PBE0-D3(BJ)//ωB97X-D3(BJ) gives the gas-phase oxidative addition Ru(CH2CHCH2)2 + CH3CH2I → Ru(CH2CHCH2)2(C2H5)I (remark: the same calculation in ωB97M-V missed its lab check on transition metals' reaction enthalpies; the path may end in a higher isomer of the product) an enthalpy of reaction at 298 K of -159.0 kJ/mol.
PBEsol ΔSCF on r²SCAN+rVV10 geometries predicts that an N atom (in C8H25N4Ti; bonded to H, 2 C and Ti; donating an H bond to O) of reacted Ti(NMe2)4 (turned into C8H25N4Ti (with H from the slab, on O)) on OH- and NH-covered beta-phase Si3N4(0001) (6.0 and 6.0 per nm², respectively) (coverage 0.67 × 10¹⁴ cm⁻²) (remark: not checked against measurements; the surface is metastable, as it has a lower form; other products may be lower) has a N 1s binding energy shift relative to N bonded to 2 C and Ti in gas-phase TDMAT of 2.64 eV.
DFT-HSE06 predicts that V_O near the Al2O3/Al0.25Ga0.75N(0001) interface (0.8 Å inside the amorphous Al2O3 from interface 1, where it meets the Ga face (0001) of Al0.25Ga0.75N, site with bonds to 2 Al and 1 Ga) (remark: one site in one model; this method missed its lab check) has an A_iso(69Ga) of the atom with the highest spin population, q = +1 of 1470.3 MHz.
DFT-r2SCAN predicts that an O atom (bonded to 2 In and 1 Ga; 3.05 Å from the defect) at an O vacancy (charge 0; the missing O was bonded to 2 In and 1 Ga; nearest metals In at 1.7 Å, Ga at 1.9 Å, In at 2.4 Å, In at 3.4 Å and In at 3.4 Å) in amorphous oxide of In and Ga in the atomic ratio 2:1 (remark: not checked against measurements; a learned potential made the glass; it may ionize in a larger cell; with the core hole its sign may differ) has a ΔEB(O 1s, initial state) with respect to the pristine-film O average of 0.23 eV and an initial-state O 1s core-level binding energy shift relative to the same atom in the defect-free structure of -0.20 eV.
DFT-r2SCAN gives Re at the coincidence interface of Ru(0001) with O-terminated α-quartz SiO2(0001) (substituting on the most compressed Ru site, one solute atom per 0.82 nm², matched at 13:4 surface cells, rotated by 13.9°, SiO2 strained by -0.9% and -0.9%) (remark: not checked against measurements; an idealized interface, with no sites tried inside the SiO2) an impurity segregation energy with respect to the substitutional position in bulk Ru (negative = attractive) of -0.24 eV.
DFT-HSE06 predicts that the Ba-S pair (Ba_Hf–S_O) in monoclinic HfO2 (charge +1, spin 1/2, on the O site with 3 Hf at a mean 2.08 Å, about C1 symmetry, nucleus: Ba with 7 O at 2.34 to 3.36 Å and 1 S at 2.84 Å, part of the defect, 2.84 Å from the atom with the most spin) (remark: this charge is never the stable one; the isotropic part lacks core polarization) has an isotropic ¹³⁷Ba hyperfine coupling a of 11.9 MHz and an anisotropic ¹³⁷Ba hyperfine parameter b (A∥ = a + 2b) of 16.7 MHz.
DFT-PBEsol predicts that the band of the bend of OH bonded to Hf and Si (one mode per cell) at the reacting site after the step Hf-O-H* + Ti(OMe)4 → Hf-O-Ti(OMe)3* + MeOH (earlier: HfCl4 binds at O-H and loses Cl as HCl, then H2O replaces the grafted group's Cl with OH, releasing HCl (three times)) on alpha-cristobalite SiO2 (101) surface carrying 4.9 × 10¹⁴ single silanols/cm² (lateral cell size 1.6 nm²) (remark: such values missed their lab check in r2SCAN+rVV10; the product may have lower forms) has a harmonic frequency of 969 cm-1.
r²SCAN+rVV10 gives an O atom (bonded to C and Si, and to Al of the surface) of intact adsorbed Si(OEt)4 on OH-terminated amorphous Al2O3 (7.2 OH nm⁻²) (coverage 0.45 × 10¹⁴ cm⁻²) (remark: one small patch, and a learned potential made the glass; the surface is metastable, as it has a lower form) an O–C bond length of 1.48 Å, an O–Si bond length of 1.67 Å, a d(O–Al_surf) of 2.03 Å and a z − z(top heavy atom of the adsorbate-free surface) of 0.1 Å.
PBE0-D3(BJ)//ωB97X-D3(BJ) gives the reactant complex of the gas-phase abstraction Ta(CH3O)5 + OH → Ta(CH3O)4(HCHO) + H2O (doublet) (remark: not checked against measurements) an enthalpy relative to the separated reactants at 298 K of -100.3 kJ/mol.
r²SCAN-D4//ωB97X-D3(BJ) predicts that the reactant complex of the gas-phase insertion CuCl + SiHCl → Cu(SiHCl2) (singlet) (remark: not checked against measurements) has an enthalpy relative to the separated reactants at 298 K of -224.0 kJ/mol.
PBE0-D3(BJ)/SMD//B3LYP-D4 gives the reaction of the F⁻ anion with the silicon nitride model compound SiF3-N(SiH3)2 to break the Si–N bond under aqueous conditions (microsolvated with 1 extra explicit H₂O, c(etchant) = 1 mol L⁻¹, associative mechanism, an alternative to the lowest path found) (remark: this method missed its lab check; rough, as a constrained structure stands in for a saddle; with so few waters the barrier may be far off; ωB97M-V's Si-N barriers are far below those from measured etch rates) a Gibbs free energy barrier at 25 °C (largest rise from the reactants or any preceding minimum) of 73.9 kJ/mol.
ωB97M-V/SMD//B3LYP-D4 predicts that the aqueous cleavage of the Si-Ge bond of Si(GeH3)(OH)2-GeH3 (a cluster model of SiGe) by HF with HCl (3 further explicit waters, etchant at 1 mol/L, its parts already together, associative path) (remark: this method missed its lab check) has an electronic energy change from the isolated reactants to the first TS (silicon–fluorine bond formation and hydrogen transfer) of -10.5 kJ/mol, a first-intermediate (adduct) electronic energy relative to the free reactants of -58.6 kJ/mol, an electronic energy of TS2 (2 H transfers) relative to the separated reactants of -14.5 kJ/mol, a relative electronic energy of the second intermediate (adduct, separated reactants set to zero) of -25.8 kJ/mol and an electronic energy of TS3 (Si-Ge bond cleavage) relative to the separated reactants of -9.2 kJ/mol.
ωB97X-D3(BJ) gives the gas-phase abstraction Ru(dmbd)(CO)3 + F → Ru(CH3C(CH2)C(CH2)CH2)(CO)3 + HF (dmbd: 2,3-dimethylbutadiene) a Hirshfeld partial charge on the Ru atom of the first product of 0.29 e, a newly formed F–H bond distance in product 2 of 0.93 Å, a Mayer bond order (MBO) of the newly formed F–H bond in the second product of 0.97 and a net charge on F in the second product from Hirshfeld population analysis of -0.22 e.
r²SCAN on HSE06 geometries gives the Fe-Mg pair (Fe_Ga–Mg_Ga) in monoclinic Ga2O3 (charge 0, spin 2, on the Ga site with 6 O at a mean 2.00 Å and the Ga site with 6 O at a mean 2.00 Å, about C1 symmetry, nucleus: O with 1 Fe at 1.79 Å, 1 Ga at 1.88 Å and 1 Mg at 2.13 Å, 1.79 Å from the atom with the most spin) an eQV_zz/h at the ¹⁷O nucleus of -5.92 MHz and an integrated spin magnetization in the atom's Voronoi volume of 0.117 electrons.
RPBE gives S substituting for Si at the coincidence interface of tetragonal MoSi2(110) with Si-terminated 3C-SiC(111) (areal solute density 1/0.71 nm⁻², commensurate 4:9 surface cells, θ = 0.1°, ε(SiC) = -2%, -2.3%) (remark: not checked against measurements; an idealized interface, with no sites tried inside the SiC) a minimum segregation energy over all sites, relative to a substitutional site in bulk MoSi2 (negative if bound) of -1.86 eV.
optB86b-vdW predicts that a bilayer of PtSSe (S-Pt-Se from the bottom) on ZrS2 sliding from AbC AbC to AbC BcA stacking (sites lettered from the bottom, anions in capitals, strained to a common lattice) (remark: not checked against measurements) has an in-plane lattice parameter a of 3.639 Å, a shift in the vacuum electrostatic potential step, Δ(V_above − V_below) of 98.6 mV and a switchable P_2D (half the absolute change in vertical dipole per area) of 0.437 pC/m.